HSE06 ΔSCF on r2SCAN geometries gives the (Cu_i–Ba_Hf) defect complex in monoclinic HfO2 (P21/c) (charge -1, atom: Cu with 4 O at 1.96 to 2.09 Å and 3 Hf at 2.50 to 2.80 Å, part of the defect) (remark: such values missed their lab check, which had only other elements) a Cu 2p binding energy minus that of copper substituting for hafnium in charge state -3 of 2.69 eV.